the gas-phase reaction La(OEt)3 + H2O → La(OH)(OEt)2 + EtOH | ωB97M(2)//PBE0-D3(BJ) (remark: not checked against measurements) | reaction enthalpy at 298 K 7.0 kJ/mol
a-Al2O3 with a surface OH coverage of 7.2 per nm², reaction [C6H5N]H* + Ru(EtCp)2 → [C6H5N]Ru(EtCp)* + EtCpH (Ru(EtCp)2 = bis(ethylcyclopentadienyl)ruthenium) at a full inhibitor layer of aniline (bound by aniline + OH* → C6H6N* + H2O; 4.5 per nm²), less one molecule per cell,, cell footprint 1.11 nm², gas pressure set to 10 Pa | transition-state theory on rev-vdW-DF2//r2SCAN+rVV10 (remark: not checked against measurements; a higher saddle may lie on the way; crowded by its periodic images; one patch of a glass that a learned potential made; the slab has a lower form; with estimated vibrations) | Arrhenius activation energy of the surface reaction starting from the adsorbed state at 250 °C 3.84 eV | log10 of the rate constant from the adsorbed state in s⁻¹ at 250 °C -25.1
rutile TiO2(110) slab chlorinated to 2.6 terminal Cl and 2.6 bridging Cl per square nanometer, etch step *TiCl2 + *O + HF(g) + H2O(g) → *TiCl2-F + *O-H + H2O(g) (HF splitting its H-F bond over TiCl2 and O, with H2O as the proton's relay), Ti–O = 1.83/1.84/1.96/2.01 Å and Ti–Cl = 2.47/2.50 Å for one Ti of the site before the step, 1.15 nm² supercell | HSE06-D3(BJ)//r2SCAN+rVV10 (remark: not checked against measurements; a barrierless path may exist; a higher saddle may lie on the way; includes the strain of a crowded layer; other bonds change too; sensitive to the slab's thickness; the barrier may be largely the molecule's release from another site; the saddle covers only a later part of the step) | overall barrier including desorption (largest rise from any state to a later one) 1.68 eV
gas-phase dissociation TiCpBr3⁻ → TiCpBr2 + Br⁻ | ωB97M-V//ωB97X-D3(BJ) (remark: not checked against measurements) | dissociation energy at 0 K 2.04 eV
an O vacancy in amorphous In-Ga-Zn oxide (In:Ga:Zn = 3:1:1), mean over samples | r2SCAN + transition-state theory (remark: a learned potential made the glass; not checked against measurements) | activation energy of the defect diffusion coefficient, charge +2, 100–400 °C 1.23 eV
N on O's site in amorphous In-Ga-Zn oxide (In:Ga:Zn = 1:2:1), Fermi level at the conduction band minimum, against ½N2 and ½O2 | HSE06 (relaxed in HSE06) (remark: a learned potential made the glass; not checked against measurements, and a related check on crystals missed) | standard deviation of the defect formation energy across sites (q = +1) 0.56 eV | standard deviation of the defect formation energy across sites (q = 0) 0.19 eV | standard deviation of the defect formation energy across sites (q = -1) 0.31 eV
α-PbO2-type TiO2 supercell (8 formula units) containing 2 La_Ti and 2 Cl_O substitutional defects, lowest in energy of the arrangements tried, cell shape and volume relaxed, space group P21 | r2SCAN+rVV10 (remark: not checked against measurements; the α-PbO2-type cell is partly reconstructed; the α-PbO2-type cell's phonons weren't tested) | smallest unit-cell parameter 5.150 Å | length of the intermediate cell axis 5.439 Å | longest lattice parameter 5.654 Å | volume per f.u. 38.86 Å³ | maximum atomic displacement from ideal positions 1.17 Å
a-Si:H with 10 at.% H (H12Si108 model), one H2 molecule | transition-state theory on PBE0-D3(BJ) on r2SCAN+rVV10 geometries (remark: not checked against measurements; a learned potential made the glass; for the intact gas, which may also react with the glass; uncertain by an order of magnitude or more; a real film may be far more permeable; in some cells the gas only turns or shifts at the saddle, or the barrier is only a lower bound for its path) | lg P at 25 °C (permeability P in mol/(m·s·Pa), dilute permeant, median over 5 cells) -35.4 | lg P at 200 °C (permeability P in mol/(m·s·Pa), dilute permeant, median over 5 cells) -27.0 | lg P at 400 °C (permeability P in mol/(m·s·Pa), dilute permeant, median over 5 cells) -22.8
sigma-5 (310)[001] symmetric tilt grain boundary in fcc Cu with Mo impurity, replacing copper 2.1 Å from the grain-boundary plane, one solute atom for every 0.81 nm² | DFT (r2SCAN) (remark: this method missed its lab check) | segregation energy relative to a substitutional site in bulk Cu (negative = favorable segregation) -0.35 eV
reaction Ir(hfac)* + H* → Ir* + Hhfac* on Ir(211), Hhfac: hexafluoroacetylacetone (enol), hfac: hexafluoroacetylacetonate | harmonic transition-state theory on RPBE//rev-vdW-DF2 (remark: the saddle is only one stage's, and another may be higher; DFT didn't follow the whole path) | log₁₀(k1/s⁻¹), forward step, per site with θ = 1 for each adsorbed reactant, T = 200 °C -5.0 | log₁₀(k1/s⁻¹), forward step, per site with θ = 1 for each adsorbed reactant, T = 300 °C -1.8 | log₁₀(k1/s⁻¹), forward step, per site with θ = 1 for each adsorbed reactant, T = 400 °C 0.5 | log10 of the reverse rate constant in s⁻¹ at 300 °C, per site at unit coverages 3.0
loss of one H atom from adsorbed C2H6 to the surface, forming C2H5* and H*, on Si-terminated NiSi2(111) | r2SCAN+rVV10//rev-vdW-DF2 (remark: not checked against measurements) | reaction energy E_rxn, non-interacting separate adsorbates -0.65 eV
amorphous InGaZnO4, Ga atom (bonded to 4 O at 1.78 to 1.90 Å), defect-free, quenched sample 8 | r2SCAN with semicore states (remark: such values missed their lab check; a learned potential made the glass) | gallium-71 quadrupolar coupling C_Q 24.7 MHz
BeSe in F-43m, no. 216, glide on (110) with slip vector 1/2[1-10] | DFT (r2SCAN) | magnitude of the slip vector 3.651 Å
Re on W's site in free-standing monolayer WSe2 (2H) under 4% biaxial tension | r2SCAN+rVV10 (remark: depends on the cell's size; not checked against measurements) | neutral defect formation energy referenced to hcp Re and bcc W 1.33 eV
an antiparallel bilayer of GaSe-type AlS on H-MoTe2 in AbA BaaB stacking, sites lettered from the bottom, anions in capitals, strained to a common lattice | r2SCAN+rVV10 (remark: not checked against measurements) | vacuum-aligned VBM at K (upper-side vacuum) -5.036 eV | layer 1 character of the valence-band maximum (bottom layer = 1) 100 % | layer 2 character of the valence-band maximum (bottom layer = 1) 0.00 % | energy of the conduction band bottom at M with the top-side vacuum level set to zero -4.049 eV | wavefunction weight on layer 1 from the bottom at the conduction band edge Ec 3 % | wavefunction weight on layer 2 from the bottom at the conduction band edge Ec 97 %
Ge (Fd-3m) with P on 1.56% of the Ge sites (6.8×10²⁰ cm⁻³), periodic array of neutral dopants, at the undoped r2SCAN lattice, no spin-orbit coupling, conduction band edge taken at L | HSE06 on r2SCAN geometries (remark: this method missed its lab check; the band edge that is followed isn't the host's outermost in this method) | calculated band gap change of the undoped host at the same electron concentration in a jellium background -0.028 eV